{"compound": "Fr2BaSrF6", "space_group": "Fm-3m", "method": "DFT (PBEsol)", "remark": "doubtful", "harmonic average of the effective mass of holes over crystal directions [m_e]": 1.418}
{"compound": "BeAg2GeS4", "space_group": "I-4", "method": "mBEEF", "remark": "doubtful", "harmonic average of the effective mass of holes over crystal directions [m_e]": 0.867}
{"compound": "AgLiAl2Se4", "space_group": "I-4", "method": "DFT (PBEsol)", "remark": "doubtful", "harmonic average of the effective mass of holes over crystal directions [m_e]": 1.450}
{"compound": "K2PbHfTe4", "space_group": "P2/m", "method": "DFT (PBEsol)", "remark": "doubtful: the gap is so narrow that the bands may be inverted", "harmonic average of the effective mass of holes over crystal directions [m_e]": 0.331}